{"compound": "SrAgSBr", "space_group": "R-3m", "method": "DFT-HSE06", "calculated band gap [eV]": 2.75}
{"compound": "SrPdGeN", "space_group": "P4/nmm", "method": "DFT-r2SCAN", "2p-projected electron count per N site in the occupied bands": 4.5, "N 2p-band center vs. E_F (occupied states) [eV]": -2.85}
{"compound": "V2O3(OH)", "space_group": "Pm", "method": "r2SCAN+U", "effective electron mass at 21° to the [101] direction [mₑ]": 0.81, "effective electron mass in the b direction [mₑ]": 3.2, "effective electron mass at 17° to the [10−1] direction [mₑ]": 4.7}
{"compound": "RbCoTiS3", "space_group": "P2_1/m", "method": "DFT-r2SCAN", "maximum spin moment within an atomic sphere [μ_B]": 1.75}
{"compound": "AgCuIn2Se4", "space_group": "I-42m", "method": "r2SCAN+rVV10", "absorptive part of the interband relative permittivity at 3 eV": 3.6, "absorptive part of the interband relative permittivity at 5 eV": 7.0}
{"compound": "Cs2Hg2MnCl4", "space_group": "I4/mmm", "method": "r2SCAN+rVV10", "energy above hull (E_hull) [meV per atom]": 86, "cohesive energy [eV per atom]": 2.87, "crystallographic density D_x [g/cc]": 5.34, "formation energy per atom including spin-orbit coupling [eV per atom]": -1.547}
{"compound": "BaMgSnSb2", "space_group": "Cmc21", "method": "r2SCAN+rVV10", "magnitude of the Mg quadrupole coupling constant [MHz]": 2.76, "highest Mg NQR frequency [MHz]": 0.813, "main component V_zz of the EFG tensor at Sn [×10²¹ V/m²]": -8.43, "EFG asymmetry parameter η at the Sn site": 0.15}
{"compound": "Zr6NiGa2", "space_group": "P-62m", "method": "DFT-r2SCAN", "magnitude of the Ga quadrupole coupling constant [MHz]": 38.7, "highest Ga NQR frequency [MHz]": 19.4}
{"compound": "RbLi4Ag3F12", "space_group": "Im-3", "method": "DFT-r2SCAN", "Curie temperature (Tc) [K]": 2.6, "magnetic transition temperature from mean-field theory (MFT) [K]": 3.1, "Curie–Weiss θ [K]": 3.1, "magnon bandwidth W [meV]": 3.3}
{"compound": "BiNi2O4", "space_group": "Fd-3m", "method": "r2SCAN+U", "volume per atom [A^3/atom]": 12.1}
{"compound": "Fe2MnAl", "space_group": "Immm", "method": "DFT-r2SCAN", "width of the photon-energy range with hyperbolic dispersion [eV]": 0.00, "average imaginary part of the interband relative permittivity (800–2500 nm)": 45}
{"compound": "Cu2CdSiSe2S2", "space_group": "C2", "method": "GW (G₀W₀@r2SCAN)", "renormalisation factor Z at the valence-band maximum": 0.72, "quasiparticle weight at the conduction band minimum": 0.79}